First-principles data

wz-ZnO:Na,Sc with 4.17% Na and 4.17% Sc as percentages of all cation sites (0 GPa, one Zn₄₄Na₂Sc₂O₄₈ quasirandom supercell, spatially uniform +P to −P switching through P6_3/mmc) was studied in r²SCAN (remark: the same calculation in r2SCAN+rVV10 missed its lab check; real films switch at far lower fields), where its E_c,int from the path's maximum slope, forward direction equals 14.5 MV/cm and its ideal coercive field from the steepest point of the switching energy profile, backward equals 13.8 MV/cm. The etch step *TiCl2 + *Cl → TiCl3(g) (the Ti is an adatom, and takes Cl from the terrace) on (0001) surface of titanium carrying 0.8 Cl per nm² on the terrace (1.19 nm² slab cell) was studied in r²SCAN+rVV10 (remark: other bonds change too; r2SCAN+rVV10's magnetism here may be an artefact), where its titanium-chlorine distance in the transition-state geometry, for the bond that forms equals 3.10 Å, its Ti–Cl separation at the saddle point (shortest of 3 bonds broken in the reaction) equals 2.50 Å, its length of the longest of 3 scissile Ti-Cl bonds in the transition-state geometry equals 3.89 Å and its ν_imag of the transition state (lower bound) equals 68 cm^-1. La_Ga in ordered Ga₀.₁₂₅Al₀.₈₇₅N in Cm, #8 (atomically ordered alloy) was studied in r²SCAN with HSE06 band edges, where its max. stable charge state q equals 1 e and its lowest stable charge state equals 0.00 e. Within PBEsol ΔSCF on r²SCAN+rVV10 geometries, a surface Ta atom (bonded to 5 N, and to Cl of the adsorbate; 0.6 Å below the adsorbate-free surface's top heavy atom; one of 2 alike) beside intact adsorbed AlCl3 on bare, distorted (100) surface of cubic TaN (surface coverage 0.65 nm⁻²) (remark: its lab check passed, but had no case like this; the thin slab distorts; the surface is metastable, as it has a lower form; the slab is probably too thin, so it may be 0.4 eV off) is found to have a XPS chemical shift of Ta 4f7/2 from the substrate component of -0.13 eV. Within HSE, Ba_Zr in monoclinic ZrO₂ (ground-state structure at each charge state q) (remark: not checked against measurements) is found to have a charge-state -2 relaxation volume, Fermi level pinned to the valence band edge of 19.1 Å3, a relaxation volume in charge state -2 with the Fermi level at the conduction band minimum of 20.2 Å3, a dE_f/dε_∥ ((001) biaxial strain, tension positive, charge state -2, E_F = E_VBM) of -440 meV/% and a strain coefficient of the formation energy for uniaxial stress along [100], tension positive, charge state q = -2, E_F = VBM of -174 meV/%. A C atom (in C5H5Mg; bonded to H, 2 C and Mg; one of 5 alike) of reacted MgCp2 (split into C5H5Mg (on Cu) and C5H5 (on Cu)) on uncovered (111) face of copper (surface coverage 1.14 nm⁻²) was studied in RPBE ΔSCF on r²SCAN+rVV10 geometries (remark: its lab check passed, but had no case like this; other products may be lower; a charge-transfer final state, so the main line may lie higher), where its binding energy of the C 1s photoemission line (zero at the Fermi level, calibrated using one measured line) equals 284.55 eV. Within r²SCAN molecular dynamics, the recoil ejection of SiF from the surface of H-terminated Si(111) (initially one H per surface Si) with 2.6 H atoms per nm² replaced by F (1.15 nm² cell, 0 K, one simulation of a 7.678 eV kick along the outward normal to the whole SiF unit, which is anchored by 3 Si-Si bonds and whose Si sits 1.62 Å below the top atom) is found to have a magnetic moment summed over the atomic spheres of the SiF at 10.3 fs of 0.00 μB, a magnetic moment summed over the atomic spheres of the SiF at 20.8 fs of 0.00 μB, a magnetic moment summed over the atomic spheres of the SiF at 34.3 fs of 0.19 μB, a magnetic moment summed over the atomic spheres of the SiF at 52.3 fs of 0.09 μB, a magnetic moment summed over the atomic spheres of the SiF at 74.8 fs of 0.13 μB and a magnetic moment summed over the atomic spheres of the SiF at 107.8 fs of 0.22 μB. Within r²SCAN+rVV10, the reaction PhCOOH → C7H5O2* + H* (by O-H scission, with the H going to the surface's N; PhCOOH = benzoic acid) on pristine (100) surface of TiN (in-plane cell area 1.16 nm²) (remark: this method missed its lab check on barriers; a structure isn't fully relaxed; the path was followed in a higher electronic state) is found to have an activation barrier from the adsorbed state of 0.30 eV and an E_TS − E(separated reactants) of -1.58 eV.